Computed values

With DD-r2SCAN, we obtain for substitutional vanadium on the silicon site next to a vacant carbon site in 4H-SiC (hexagonal-site C plus hexagonal-site Si, spin moment 2 μB at q = +1, 1 μB at q = 0) (remark: the spin is unsure; the carrier changes its orbital on the way; such barriers missed their lab check, and real ones can be far lower) a Marcus electron-capture barrier, q = +1 of 0.96 eV, a classical barrier for hole capture at charge state 0 (configuration-coordinate diagram) of 0.70 eV and a non-radiative hole-capture barrier by Marcus theory, starting from charge state 0 of 0.63 eV.
With HSE, we obtain for As on Si's site next to Zn on Si's site in diamond cubic Si in Fd-3m (net spin 1 μB at charge 0 and 0 μB at charge -1) (remark: the carrier changes its orbital on the way; such barriers missed their lab check, and real ones can be far lower) a Marcus electron-capture barrier, q = 0 of 0.94 eV and a non-radiative hole-capture barrier by Marcus theory, starting from charge state -1 of 0.07 eV.
Calculations on Br_O in monoclinic Ga2O3 (O site surrounded by 3 Ga atoms averaging 1.91 Å away, m_tot(q = +3) = 0 μB, m_tot(q = +2) = 1 μB) with HSE (remark: one charge is never the lowest (negative U); the host also self-traps holes; from an extrapolated curve; such barriers missed their lab check, and real ones can be far lower) yield a non-radiative hole-capture barrier by Marcus theory, starting from charge state +2 of 0.34 eV.
Calculations on Ti on Hf's site next to interstitial N in monoclinic HfO2 in P21/c (net spin 0 μB at charge -1 and 1 μB at charge -2, in a metastable form at charge -2) with r²SCAN (remark: one charge is never the lowest (negative U); one vibration describes it poorly; the host also self-traps holes; such barriers missed their lab check, and real ones can be far lower) yield a non-radiative hole-capture barrier by Marcus theory, starting from charge state -2 of 2.07 eV.
With HISS, we obtain for Ta_i in wurtzite GaN in P63mc (net spin moment: 1 μB for charge +2, 0 μB for charge +1, metastable defect configuration for charge +2) (remark: the same atoms are lower as another defect; other motions may carry the capture; such barriers missed their lab check, and real ones can be far lower) a non-radiative hole-capture barrier by Marcus theory, starting from charge state +1 of 0.66 eV.
With r²SCAN, we obtain for Co_In in bixbyite In2O3 in Ia-3 (In site surrounded by 6 O atoms averaging 2.18 Å away, m_tot(q = 0) = 4 μB, m_tot(q = -1) = 3 μB) (remark: the spin is unsure; a lower electronic state was found; the carrier changes its orbital on the way; a real capture probably passes through an excited state; one charge would lose its carrier to a band; from an extrapolated curve; such barriers missed their lab check, and real ones can be far lower) a Marcus electron-capture barrier, q = 0 of 0.19 eV.
With r²SCAN, we obtain for Sb_Hf in ordered Hf0.5Zr0.5O2 in Pc (M_tot = 0 μ_B at q = +1, M_tot = 1 μ_B at q = 0) (remark: one charge is never the lowest (negative U); such barriers missed their lab check, and real ones can be far lower) a Marcus electron-capture barrier, q = +1 of 0.03 eV.
With DD-r2SCAN, we obtain for Cr_La in hexagonal La2O3 (M_tot = 2 μ_B at q = +1, M_tot = 3 μ_B at q = 0) (remark: such barriers missed their lab check, and real ones can be far lower) a Marcus electron-capture barrier, q = +1 of 0.23 eV.
With HSE, we obtain for C_Si in beta-Si3N4 (M_tot = 0 μ_B at q = -2, M_tot = 1 μ_B at q = -3) (remark: one charge is never the lowest (negative U); other motions may carry the capture; one vibration describes it poorly; from an extrapolated curve; such barriers missed their lab check, and real ones can be far lower) a non-radiative hole-capture barrier by Marcus theory, starting from charge state -3 of 1.04 eV.
Calculations on As on Zr's site in monoclinic ZrO2 in P21/c (net spin 0 μB at charge +1 and 1 μB at charge 0) with r²SCAN (remark: one charge is never the lowest (negative U); the carrier changes its orbital on the way; such barriers missed their lab check, and real ones can be far lower) yield a Marcus electron-capture barrier, q = +1 of 0.01 eV.